First-principles data

Sc3Rh4Ga intermetallic in R-3m | r²SCAN | wavelength of the dip in R(λ) 420 nm | dip reflectance 35 %
Ga2Nb4CN in P-3m1 | r²SCAN | wavelength of the dip in R(λ) 500 nm | dip reflectance 49 %
CaRhAsF in P4/nmm | r²SCAN | wavelength of the dip in R(λ) 410 nm | dip reflectance 27 %
Sr4Ca4Mg intermetallic in I4/mmm | r²SCAN | wavelength of the dip in R(λ) 400 nm | dip reflectance 41 %
strontium zirconium phosphide SrZrP2 in R3m | r²SCAN | wavelength of the dip in R(λ) 500 nm | dip reflectance 25 %
Sc2Pd2Au intermetallic in C2/c | r²SCAN | wavelength of the dip in R(λ) 480 nm | dip reflectance 41 %
CaBi2 intermetallic in Cmcm | r2SCAN+rVV10 | wavelength of the dip in R(λ) 500 nm | dip reflectance 52 %
yttrium platinum germanide YPtGe in P-6m2 | r²SCAN | wavelength of the dip in R(λ) 400 nm | dip reflectance 32 %
NaCl-type scandium monoselenide | r²SCAN | wavelength of the dip in R(λ) 460 nm | dip reflectance 4 %
calcium titanium iridium germanide Ca2TiIr4Ge3 in P-4m2 | r²SCAN | wavelength of the dip in R(λ) 520 nm | dip reflectance 41 %
MgIn4Bi2 in Cmmm | r2SCAN+rVV10 | wavelength of the dip in R(λ) 450 nm | dip reflectance 66 %
Sr2Au6Si3 in P-62m | r²SCAN | wavelength of the dip in R(λ) 390 nm | dip reflectance 36 %
ZrCu2Zn in Fm-3m | r²SCAN | wavelength of the dip in R(λ) 540 nm | dip reflectance 36 %
samarium gallium antimonide SmGaSb2 in C222_1 | r2SCAN+rVV10 | wavelength of the dip in R(λ) 600 nm | dip reflectance 49 %
TiV2Cu in P4mm | r²SCAN | wavelength of the dip in R(λ) 400 nm | dip reflectance 49 %
B1 scandium monosulfide | r²SCAN | wavelength of the dip in R(λ) 400 nm | dip reflectance 2 %